compound	symmetry	case	functional	remark	result
O vacancy close to the Ge(001)/GeO2 interface	-	distance to interface 1 = 0.4 Å, in a-GeO2, Ge coordination number 2	hybrid DFT (HSE06)	one site in one model; one charge is only metastable; not converged with the cell's size; this method missed its lab check; includes rebonding	ΔQ (+2/0) 23.1 amu^½ Å
bare W(110) slab	-	C atom (in C5H4; bonded to H and 2 C, and to 2 W of the surface; one of 2 alike) of the adsorbed product of the step C5H5* → C5H4* + H* (earlier: Cp is adsorbed alone), adsorbate coverage of 0.88 per nm²	r²SCAN+rVV10	the product may have lower forms	C–H bond length 1.12 Å; minimum C–C bond length 1.44 Å; longest C–C bond length 1.45 Å; shortest C–W bond length to the surface 2.30 Å; largest C(adsorbate)–W(surface) bond distance 2.44 Å; vertical distance above the highest heavy atom of the adsorbate-free surface 2.0 Å
Ge	-	Fe interstitial defect (Fe_i), at the measured lattice, charge +1, spin 3/2, about C3v symmetry, nucleus: Ge with 4 Ge at 2.44 to 2.45 Å, 4.73 Å from the atom with the most spin, mean of 3 alike	hybrid DFT (HSE06)	the isotropic part lacks core polarization	isotropic ⁷³Ge hyperfine constant -1.18 MHz; ⁷³Ge axial hyperfine parameter b (defined by A∥ = a + 2b) -0.09 MHz
GaN(0001), with NH2 on three in four of the top Ga atoms and NH3 on the rest	-	C atom (in C2H3O2, which has no bond to the surface; bonded to 3 H and C) of reacted acetic acid (split into C2H3O2 (with no bond to the surface) and H (on N)), coverage 0.95 per nm²	PBEsol ΔSCF on r²SCAN+rVV10 geometries	not checked against measurements; the slab has an unscreened polarization field; other products may be lower	chemical shift ΔEb of the carbon 1s binding energy relative to carbon bonded to 3 hydrogen atoms and to carbon in AcOH vapour -2.67 eV
Ta 2-mer on clean Si(100) reconstructed p(2×2) with buckled dimers	-	lowest-energy structure found, unreacted with the surface	HSE06+D3(BJ)//r²SCAN+rVV10	the same calculation in r2SCAN+rVV10 missed its lab check; may include a change of the surface itself; rests on an intact structure that is metastable against reacting with the surface	E_bind per atom, free-atom reference (positive = stable) 6.48 eV
amorphous TiO2	-	reaction Ti-O + H2S → Ti-SH + H-O of one molecule with one Ti-O bond, at the bond with the lowest transition state found	PBE0-D3(BJ) on r²SCAN+rVV10 geometries	barely checked against measurements; a learned potential made the glass; probably about 0.2 eV too low, to judge by coupled cluster on molecules; the search is unsure in glasses with a metal; the molecule may have easier ways to react; the attacked bond doesn't fully break; includes the molecule's move from another atom, where it may react more easily	reaction barrier measured from the molecule's most stable state beside the bond 0.43 eV
amorphous HfO2 film on amorphous InGaZn4O7	-	O atom (bonded to 1 Ga at 1.86 Å, 2 Zn at 1.99 to 2.11 Å and 1 Hf at 2.31 Å; 2.9 Å from the defect's centre; 0.8 Å into the amorphous InGaZn4O7 from the interface) at an O vacancy with 2 N in place of 2 O beside it (charge +2; 0.8 Å into the amorphous InGaZn4O7 from the interface) in a stack	PBEsol ΔSCF on HSE06 geometries	atoms' shifts narrowly missed their lab check; one small model of the interface; includes a wider rearrangement of the stack; atoms move off their sites	O 1s core-level shift relative to the same atom in the defect-free structure -0.16 eV; contribution of initial-state effects to the oxygen 1s XPS shift compared with the same atom without the defect -0.05 eV; final-state relaxation contribution to the O 1s BE shift vs. the same atom with no defect -0.11 eV
Si2Cl6/C54-TiSi2(111) (Si-terminated, Si precoverage 8.8 nm⁻²)	-	surface cell area 1.36 nm²	rev-vdW-DF2	-	net Bader charge of the adsorbate -0.09 e; change in work function due to adsorption 0.03 eV; wavenumber of the stiffest harmonic adsorbate mode 577 cm-1
hydroxylated m-HfO2(-111) (2.3 terminal OH and 2.3 μ-OH per nm²)	-	band of the bend of OH bonded to two Hf (the lower in wavenumber of 2 such; 3 modes per cell) at the reacting site before the step O-H* + TaCl5 → O-TaCl4* + HCl, cell area 1.3 nm²	DFT-PBEsol	not checked against measurements	infrared intensity per cell for polarization perpendicular to the surface 62 km/mol
amorphous SiO2 with 4.1 OH per nm²	-	band of the torsion of OH bonded to Si (one mode per cell) at the reacting site after the step O-H* + HfCl4 → O-HfCl3* + HCl, 1.5 nm² cell	DFT-PBEsol	not checked against measurements; one small patch, and a learned potential made the glass; the product may have lower forms; less sure, as it couples to atoms that were held; rough, from few k-points	infrared band strength per cell, summed over the two in-plane axes 130 km/mol
GaAs	-	substitutional Co impurity at the Ga site (Co_Ga), charge -1, spin 3/2, about Td symmetry, nucleus: As with 1 Co at 2.42 Å and 3 Ga at 2.43 Å, 2.42 Å from the atom with the most spin, mean of 4 alike	r²SCAN on HSE06 geometries	-	⁷⁵As NQCC -70.0 MHz; N↑ − N↓ in the atom's Voronoi cell 0.062 electrons
aqueous [Au(C3H3N2)2]⁻	-	linear, singlet, ligand bound by 2 ring N; ligand, in any protonation state: pyrazole	B3LYP-D4/C-PCM with no outer waters	-	largest harmonic wavenumber 3255 cm-1
ZrN	Fm-3m	Bi migration by the vacancy mechanism, on N's site, paired with a vacancy of N	PBEsol on r²SCAN geometries	not checked against measurements	impurity–vacancy binding energy (positive if attractive) 0.18 eV
gas-phase dissociation NbCl4(NEtMe)⁻ → NbCl4 + NEtMe⁻	-	-	ωB97M-V//ωB97X-D3(BJ)	not checked against measurements	energy change on dissociation at 0 K 4.58 eV
hydroxylated monoclinic ZrO2(-111) surface (4.5 bridging OH/nm²)	-	surface O atom (bonded to H and 2 Zr, and to Si of the adsorbate; 0.2 Å above the adsorbate-free surface's top heavy atom) beside intact adsorbed trisilylamine, adsorbate coverage of 0.75 per nm²	r²SCAN+rVV10	-	O–H bond length 0.96 Å; minimum O–Zr bond length 2.27 Å; longest O-Zr bond distance 2.74 Å; interatomic distance of the O-Si bond (substrate to adsorbate) 1.87 Å
non-crystalline Ga-Zn oxide of metal composition Ga:Zn = 5:1	-	O atom (bonded to 3 Ga; 3.51 Å from the defect) at interstitial H (charge -1; as H on metal; nearest metals Zn at 1.6 Å, Ga at 1.7 Å, Ga at 3.0 Å, Ga at 3.1 Å and Ga at 3.6 Å)	HSE06 on r²SCAN geometries	such values missed their lab check; a learned potential made the glass; usually not the lowest form at this charge	NQCC C_Q for ¹⁷O 6.39 MHz
amorphous multicomponent oxide with In, Ga and Zn cations in a mole ratio of 3:2:1	-	Ga atom (bonded to 5 O at 1.83 to 2.22 Å) (the lower in coupling of 2 such), non-defective cell, melt-quench realization 4	r²SCAN with semicore states	such values missed their lab check; a learned potential made the glass	⁷¹Ga QCC (C_Q) -25.5 MHz
ordered In0.25Al0.75P	#215	substitutional Sb impurity at the In site (Sb_In), chemically ordered alloy, elemental reservoirs (Δμi = 0 for all species)	r²SCAN with HSE06 band edges	not checked against measurements	midgap formation energy 2.26 eV; favored charge state for the Fermi level at the gap center 1 e
IrO2	#136	rutile structure, uniaxial tensile stress along [001]	DFT (r2SCAN)	run without spin, though a magnetic state lies lower at the highest stress	volume change at 1% tensile strain 0.3 %; volume change at 2.5% tensile strain 0.9 %; volume change at 5% tensile strain 2.0 %; volume change at 7.5% tensile strain 3.3 %; volume change at 10% tensile strain 4.8 %; volume change at 12.5% tensile strain 6.3 %
SiO2 on Si0.75Ge0.25(110) biaxially strained to the Si lattice constant	-	Si atom (bonded to 3 O at 1.62 to 1.63 Å and 1 Si at 2.55 Å; 1.3 Å from the defect's centre; 5.3 Å into the amorphous SiO2 from the other interface) at an O vacancy (charge 0; 5.5 Å into the amorphous SiO2 from the interface) in a stack	PBEsol ΔSCF on HSE06 geometries	atoms' shifts narrowly missed their lab check; one small model of the interface; a final state kept from drawing electrons into an empty level; the frozen core made Si's shifts 12% too large in test molecules	Si 2p core-level shift relative to the same atom in the defect-free structure -0.52 eV; contribution of initial-state effects to the silicon 2p XPS shift compared with the same atom without the defect 0.04 eV; final-state relaxation contribution to the Si 2p BE shift vs. the same atom with no defect -0.56 eV
O-covered Ta(110) at a coverage of 13.0 O atoms/nm², starting from the clean surface	-	0.92 nm² surface cell	r²SCAN+rVV10	this method missed its lab check on level shifts	surface work function 4.96 eV; ΔΦ relative to the unmodified surface 0.01 eV
a Ga dangling bond (backed by three N) with added H near the interface of Si3N4 on GaN(1-100)	-	0.6 Å into the GaN from interface 1	hybrid DFT (HSE06)	one site in one model; a lower structure may be missing; not checked against measurements	Eb(H) at constant q = 0 (vs. free H atom, Eb > 0 means bound) 3.00 eV; H binding energy Eb (free-atom reference, positive if bound, EF at GaN midgap) 1.55 eV; Eb vs. free H atom (EF = Ec of GaN, > 0 if bound) 3.00 eV
amorphous Ga-Zn oxide (Ga:Zn = 1:5)	-	O atom (bonded to 1 Ga and 2 Zn; 2.71 Å from the defect) at an O vacancy with one H 2.3 Å away (charge -1; as H on metal; the missing O was bonded to 2 Ga and 1 Zn; the metals nearest to the vacant site are Ga at 1.6 Å, Ga at 1.8 Å, Zn at 2.5 Å, Zn at 2.9 Å and Zn at 3.3 Å)	DFT (r2SCAN)	such values missed their lab check; a learned potential made the glass; metals trap two of the electrons, and in HSE06 such forms are almost never as stable as charge +1	NQCC C_Q for ¹⁷O 5.47 MHz; asymmetry parameter of the nuclear quadrupole interaction 0.48
non-crystalline In-Ga oxide of metal composition In:Ga = 1:2	-	O atom (bonded to 1 In and 2 Ga at 1.86 to 2.26 Å), non-defective cell, melt-quench realization 3	LAK on r²SCAN geometries	such values missed their lab check; a learned potential made the glass	NQCC C_Q for ¹⁷O 5.10 MHz
PbF2(111) in the β phase	-	reaction Pb* + 2 F* + SiBr4(g) → Pb vacancy + PbFBr(g) + SiFBr3(g) at a top Pb atom (originally bonded to 7 F), 1.35 nm² surface cell	rev-vdW-DF2//r²SCAN+rVV10	r2SCAN+rVV10 missed its lab check on which materials etch; may include a rearrangement of the surface; the vacancy's form may be peculiar to r2SCAN+rVV10	total reaction energy per atom removed 2.29 eV
c-In2O3	-	substitutional Te impurity at the O site (Te_O), charge +1, spin 1/2, about C1 symmetry, nucleus: O with 4 In at 2.17 to 2.26 Å, 3.51 Å from the atom with the most spin	r²SCAN on HSE06 geometries	this charge is never the stable one	¹⁷O nuclear quadrupole coupling e²Qq/h 2.18 MHz; N↑ − N↓ in the atom's Voronoi cell 0.041 electrons
adsorbate-free (111) surface of CoSi2 with Si/Co/Si as its top three atomic layers	-	Ga atom (in a molecule with no bond to the surface; bonded to 3 C) of intact adsorbed GaEt3, adsorbate coverage of 0.91 per nm²	RPBE ΔSCF on r²SCAN+rVV10 geometries	its lab check passed, but had no case like this; its calibration, in a metal, may not carry over; at best metastable, as a reacted form is lower; a charge-transfer final state, so the main line may lie higher	Ga 2p3/2 BE (vs. EF, one-point calibration to experiment) 1115.10 eV
Ru substituting for Ni at the Σ5 (310)[001] symmetric tilt grain boundary in fluorite NiSi2	-	substituting for Ni 1.9 Å from the boundary plane, one solute atom per 0.92 nm²	DFT (r2SCAN)	not checked against measurements	impurity segregation energy with respect to a substitutional lattice site in bulk NiSi2 (negative if bound) 0.06 eV
(110) ZnF2	-	reaction Zn* + 2 F* + 2 CF3COOH(g) → Zn vacancy + Zn(CF3COO)2(g) + 2 HF(g) at a top Zn atom (originally bonded to 5 F), 1.65 nm² surface cell	RPBE//r²SCAN+rVV10	r2SCAN+rVV10 missed its lab check on which materials etch	total reaction energy per atom removed 1.68 eV
a single Ir adatom on Pt(100)	-	-	transition-state theory on RPBE with r²SCAN+rVV10's prefactor	the same calculation in r2SCAN+rVV10 missed its lab check on barriers; functionals disagree on its spin; the prefactor is assumed, and may be tenfold off	rate constant kex(25 °C) per path for exchange with a surface atom 6.6e+09 s⁻¹; rate constant kex(100 °C) per path for exchange with a surface atom 2.2e+10 s⁻¹; rate constant kex(250 °C) per path for exchange with a surface atom 8.3e+10 s⁻¹
RuAl(110) + 16.0 Cl/nm² (adsorbed on the bare surface)	-	1.00 nm² surface cell	r²SCAN+rVV10	a rebuilt layer, which a real surface needn't reach; from a provisional projection; r2SCAN+rVV10's magnetism here may be an artefact	mean ICOHP in the starting surface of the ruthenium–aluminum back bonds that remain intact, surface Ru subsequently bonded to 1 added Cl -1.89 eV; mean ICOHP of remaining ruthenium–aluminum back bonds after the modification at surface Ru attached to 1 added Cl -1.74 eV
Si-O bond cleavage in Si(C(CH3)3)(OH)2-OSiH3 by HF plus H3O⁺ in aqueous solution (low-k film or silane monolayer cluster model)	-	3 extra explicit H2O, [preassociated etchant] = 1 M, associative mechanism	LC-ωPBE-D3(BJ)/SMD//B3LYP-D4	this method missed its lab check	relative Gibbs energy of the pre-reactive complex (25 °C, separated reactants as zero) 24.6 kJ/mol; ΔG‡(TS1) relative to separated reactants (Si–F formation + 3 H transfers, 25 °C) 80.3 kJ/mol; ΔG of the first intermediate (adduct) vs. separated reactants at 25 °C 43.8 kJ/mol; Gibbs free energy of the second transition state (H transfer) relative to the separated reactants at 25 °C 72.3 kJ/mol; Gibbs free energy of the second intermediate (adduct) relative to the separated reactants at 25 °C 65.0 kJ/mol; Gibbs energy of the third reaction intermediate (adduct) minus the summed Gibbs energies of the individual reactants at 25 °C 58.1 kJ/mol